Simulation summary

crystal; symmetry; system; method; result
CoAg2NiAl4; I4mm, no. 107; -; SevenNet-l3i5 (machine-learned potential); cell volume per atom 13.9 Å³/atom
Ta4Ru2C3N3; P-62m, no. 189; biaxially strained by -3% in the (10-10) plane; PET-OMAD-S (machine-learned potential); "E(ε) − E(0) 38.77 meV/atom; mean biaxial stress (tension positive) -20.55 GPa"
Y2CoAl8; P4/mmm; at 5 GPa; WC; density of states N(E) averaged over approximately E_F ± 0.4 eV 0.311 states/eV per atom
TaNb2N3; P-6m2, no. 187; biaxially strained by +0.75% in the (0001) plane; PBEsol; (0001) out-of-plane strain -0.269 %